Simulation summary

crystal; space group; system; functional; remark; maximum zone-center phonon frequency (no LO-TO splitting) [1/cm]
hexagonal LiLuO2; P63/mmc; -; DFT-PBEsol; without LO-TO splitting; 891
trigonal Al2InN3; P-3m1; -; DFT-PBEsol; without LO-TO splitting; 701
MgCdSTe; R3m; -; DFT-PBEsol; without LO-TO splitting; 275
tetragonal Ag2RhTi; I4/mmm; under an applied pressure of 3 GPa; DFT-HSE06; without LO-TO splitting; 241
C49 zirconium disilicide; -; +3% [100] uniaxial strain, lateral dimensions fixed; DFT-PBEsol; without LO-TO splitting; 427
cubic PtCo3N; Pm-3m; -; DFT-HSE06; without LO-TO splitting; 619
InGa4P3As2; R3m; +1% uniaxial strain along [11-20]; SevenNet-0+D3(BJ) (machine-learned potential); without LO-TO splitting; 356
rhombohedral TiHf2Se6; R-3; (0001)-plane biaxial strain: +1.5%; rVV10; without LO-TO splitting; 219